Simulation summary

| formula | space group | system | theory | shortest H-Nb distance [Å] | shortest H-N distance [Å] | distance of H from the nearest ideal Nb site (a vacated one) [Å] |
|---|---|---|---|---|---|---|
| Nb<sub>2</sub>N | P-31m, No. 162 | H bound to the Nb vacancy, H next to 3 Nb and 1 N | r²SCAN | 1.93 | 2.37 | 1.45 |